Calculated properties

According to r²SCAN+rVV10, YB2C2 in #127 has a net magnetization of 0.0 μB/atom.

According to r²SCAN, NaPS3 in R3c has a net magnetization of 0.0 μB/atom.